Computed values

HSE06 (partly with r2SCAN force constants) + T-matrix and Boltzmann transport predicts that Sb on the Ga site in ZnInGaO₄ (space group R3m) (ordered structure, neutral charge state, defect concentration 1×10²⁰ cm⁻³) (remark: the same calculation in r2SCAN missed its lab check; the real, disordered material conducts heat much less well) has a κ_L ∥ c at 300 K of 12.4 W/(m·K).

PBEsol ΔSCF on r2SCAN+rVV10 geometries predicts that a Si atom (in Cl5Si2; bonded to 2 Cl and Si, and to Al of the surface) of reacted Si2Cl6 (split into Cl5Si2 (on Al) and Cl (on Al)) on pristine Al(111) (areal coverage of 0.91 per square nanometer) (remark: its lab check passed, but had no case like this; other products may be lower) has a Si 2p3/2 core-level binding energy relative to E_F (calibrated against one experimental peak) of 101.08 eV.

r2SCAN+rVV10 gives a single Re adatom on Ta(110) (remark: this method missed its lab check on barriers) an E_a for hopping along the fast-diffusion direction of 0.888 eV.

rev-vdW-DF2 gives CH₃C(CH)NC(CH₂)NC(CH₂)CH₃ adsorbed on Al/Cu-terminated η2-CuAl(001) (axes b < c < a) a Bader net charge Q_ads of -2.16 e, an adsorbate-induced work function change, one adsorbate per 1.48 nm² of -0.61 eV and a highest harmonic vibrational frequency of the adsorbate of 3168 1/cm.

rev-vdW-DF2 gives outward P diffusion at W(110) (P at 1.8 atoms/nm², initial state the most stable site 2.15–4.3 Å beneath the surface, final state the most stable surface site) (remark: not checked against measurements; the saddle leads to a state with a displaced host atom; not the effective barrier, as the route passes a lower minimum that would trap the atom) a transition-state energy relative to the initial state, excluding zero-point energy of 0.09 eV.

DD-r2SCAN predicts that vanadium (V, which isn't a vacancy) on Mg's site in MgO (space group Fm-3m) (net spin 0 μB at charge +3 and 1 μB at charge +2) (remark: such values missed their lab check) has a vertical transition energy for radiative electron capture, initial charge state +3 of 6.46 eV and a vertical valence-band-to-defect transition energy, initial charge +3 of 2.16 eV.

PBEsol on HSE06 geometries predicts that Ag on the Ti site in antiferrodistortive SrTiO₃ (charge -2, spin 1/2, about Ci symmetry, nucleus: Ti with 6 O at 1.84 to 2.01 Å, 3.89 Å from the atom with the most spin, mean of 2 alike) (remark: some of the distortion may be the host's own) has a spin density integrated over the atom's Voronoi cell of 0.024 electrons.

optB86b-vdW on r2SCAN geometries gives Sb on the Ti site in Ti₃SiC₂ (space group P6₃/mmc) (energetically preferred site among the inequivalent ones) (remark: not checked against measurements) a defect formation energy of dissolved Sb, chemical potentials fixed by bulk Sb and bulk Ti of 5.65 eV.

HSE06 gives one added water molecule (whole or as two hydroxyls) in amorphous In-Zn oxide (In:Zn = 2:1) (mean over sites beside voids) (remark: a learned potential made the glass; not checked against measurements, and a related check on crystals missed) an energy of the dissociated state (two OH groups) relative to the molecular state of -0.63 eV.

PBEsol on r2SCAN geometries gives Bi on the Pt site in PtAl₂ (space group Fm3̄m) (remark: not checked against measurements) a defect formation energy of dissolved Bi, chemical potentials fixed by bulk Bi and bulk Pt of 3.10 eV.

r2SCAN ΔSCF on r2SCAN+rVV10 geometries predicts that a C atom (in C3H8N; bonded to 3 H and N) of reacted Hf(NEtMe)4 (split into C9H24HfN3 (on Al and N) and C3H8N (on Al)) on clean AlN(101̄0) slab (areal coverage of 0.59 per square nanometer) (remark: not checked against measurements; other products may be lower) has a C 1s core-level shift (CLS) vs. C bonded to 3 H and N in gas-phase TEMAH, averaged over 4 such atoms of -0.47 eV, a ΔE_IS(C 1s) relative to C bonded to 3 H and N in gaseous Hf(NEtMe)4, averaged over 4 such atoms of 0.80 eV and a screening contribution to the C 1s CLS relative to gas-phase TEMAHf (C bonded to 3 H and N, averaged over 4 such atoms) of -1.27 eV.

r2SCAN on HSE06 geometries gives Rh at an interstitial site in alpha-Al₂O₃ (space group R3̄c) (charge 0, spin 1/2, about C1 symmetry, nucleus: Al with 5 O at 1.78 to 2.20 Å and 1 Rh at 2.16 Å, 2.16 Å from the atom with the most spin) (remark: the isotropic part lacks core polarization) a ²⁷Al isotropic hyperfine coupling constant of -79.8 MHz and a ²⁷Al anisotropic hyperfine constant b (A∥ = a + 2b) of -1.71 MHz.

HSE06 gives chlorine interstitial close to the SiO₂/Si₃N₄ interface (2.5 Å from interface 2 in a-SiO₂, bonded to 1 N for q = +1 and to 1 Si for q = -1) (remark: one site in one model; shallow levels aren't counted; its depth differs with its charge) an energetically favored charge state with the Fermi level at the top of the valence band of amorphous Si₃N₄ of 1 e and a thermodynamically stable charge state for E_F at the a-Si₃N₄ CBM of -1 e.

PBEsol predicts that indium atoms randomly occupying aluminum lattice sites in Al₃Sc (space group Pm3̄m) (33% of Al sites, equivalent to 25.0 per 100 total lattice sites) has a smallest nearest-neighbour separation between indium atoms of 2.94 Å, a smallest separation between any indium atom and its nearest scandium neighbour of 2.90 Å, a smallest separation between any indium atom and its nearest aluminum neighbour of 2.88 Å, a smallest nearest-neighbour separation between scandium atoms of 4.04 Å, a smallest separation between any scandium atom and its nearest aluminum neighbour of 2.85 Å and a smallest nearest-neighbour separation between aluminum atoms of 2.77 Å.

DD-PBE0 on HSE06 geometries gives a native Si interstitial in β-SiC (3C polytype, charge +3, spin 1/2, about C3v symmetry, nucleus: C with 4 Si at 1.82 to 1.90 Å, 3.65 Å from the atom with the most spin, mean of 3 alike) (remark: the cell is far too small for this state) an isotropic ¹³C hyperfine coupling constant of 30.1 MHz, a dipolar ¹³C hyperfine coupling constant T (A∥ = a_iso + 2T) of 0.07 MHz and a spin density integrated over the atom's Voronoi cell of 0.005 electrons.

LAK with a full core hole on r2SCAN geometries predicts that an O atom (neighbours Ga at 1.82 Å (which has 4 O), Ga at 1.88 Å (4 O), In at 2.23 Å (6 O); 1.76 Å from the defect) at an O vacancy (charge +2; the missing O was bonded to 1 In and 2 Ga; nearest metals Ga at 1.9 Å, Ga at 2.3 Å, In at 2.5 Å, In at 3.0 Å and Ga at 3.2 Å) in amorphous 2:3:1 indium-gallium-zinc oxide (broadening of 1 eV, energy axis shifted so the ZnO peak matches experiment) (remark: such values missed their lab check; a learned potential made the glass) has an O K-edge XANES onset energy at σ = 0.25 Mb of 532.54 eV, an O K-edge XAS intensity-weighted average energy (IWAE, 528–548 eV) of 538.38 eV, a position of the 1st of 4 absorption peaks at the O K edge of 535.1 eV, an E_peak (O K-edge XAS, 2nd of 4 peaks) of 537.4 eV, an O K-edge absorption peak energy (3rd of 4 peaks) of 540.6 eV and a position of the 4th of 4 absorption peaks at the O K edge of 546.8 eV.

RPBE//rev-vdW-DF2 predicts that the reaction Mo(NH2)Cl5* → MoCl5* + NH2* on Mo/N-terminated β-Mo2N(001) (remark: the path may rise further; only an estimate, as no saddle converged; further bonds break past the saddle) has an activation barrier relative to the adsorbed reactant of 0.66 eV.

HSE06 ΔSCF on r2SCAN geometries gives an In atom (neighbours O at 2.12, 2.14, 2.15, 2.20, 2.21 and 2.22 Å; nearest metal Ga at 3.15 Å; 2.69 Å from the defect) at interstitial H (charge +1; as a hydroxyl; nearest metals In at 2.5 Å, In at 2.7 Å, Ga at 2.7 Å, In at 2.7 Å and In at 2.9 Å) in a-InGaO (In:Ga = 2:1) (remark: not checked against measurements; a learned potential made the glass; without the cell's charged background, about 0.2 eV higher per unit of positive charge) an In 3d core-level shift (CLS) from the mean In binding energy in the pristine film of 0.30 eV.

RPBE gives the •Ga≡N3 defect near the interface of SiO₂ on polar-face GaN (0.7 Å into the GaN from interface 1, the Ga face, (0001), of GaN against SiO2, total charge 0, reaction: among the atoms of Ga-H + HF, a step that breaks Ga-O and F-H and forms Ga-F and H-H) (remark: one path at one site in one model; a more direct path may be much lower; the H2 is bound to the site; an end point may not be fully relaxed; the top is that of the reactants' approach, before the bond breaks; more than one step, with one saddle converged; the path dips below its end; not checked against measurements) a reverse reaction barrier of 0.84 eV.

HSE06 ΔSCF on r2SCAN+rVV10 geometries gives an O atom (bonded to H and C, and to La of the surface) of intact adsorbed acetic acid on bare hexagonal La2O3(0001) (coverage 0.83 per nm²) (remark: not checked against measurements; at best metastable, as a reacted form is lower; a little less sure, as it converged slowly) a change in oxygen 1s binding energy from that of oxygen bonded to hydrogen and carbon in AcOH vapor of -3.16 eV.

PBEsol gives a single Mn adatom on Rh(110) a ΔE for adatom–surface atom exchange of 0.159 eV.

LDA predicts that polar orthorhombic (Pca21) Hf0.5Zr0.5O2 ((011) film at +1% biaxial strain, one quasi-random Hf16Zr16O64 cell, uniform polarization reversal with oxygen crossing the cation planes, through Pbcm) (remark: not checked against measurements) has a ferroelectric switching energy barrier of 150.7 meV per formula unit and a P_sp (half the switching charge along c) of 67.6 μC cm⁻².

r2SCAN on r2SCAN+rVV10 geometries gives the reaction Hf-O + NH3 → Hf-NH2 + H-O of one molecule with one Hf-O bond in glassy Hf₂Si₂O₅N₂ (for one 2.02 Å Hf–O bond chosen for its low-energy transition state, attacked Hf coordinated by 6 O, leaving O by 2 Hf, Hf–O–Hf angle 104°) (remark: not checked against measurements; a learned potential made the glass; other bonds change too; the search is unsure in glasses with a metal; includes a lasting rearrangement of the glass) an insertion energy of the intact molecule from the gas phase to a site beside the bond in the empty glass of -0.21 eV.

r2SCAN+rVV10 predicts that one triplet O2 molecule in glassy HfAl₂O₅ (most stable location in one simulation box, center-to-nearest-atom distance in undisturbed glass: 0.75 Å, shortest contact: O···Al 2.02 Å) (remark: not checked against measurements; a learned potential made the glass; bonds of the glass change; the search can miss sites where the gas takes an electron or reacts; the gas is partly an ion, which semilocal DFT favours; some of the gas's spin passes to the glass) has an insertion energy (from the gas phase, negative when bound) of 0.18 eV and a zero-point correction to the dissolution energy of 0.07 eV.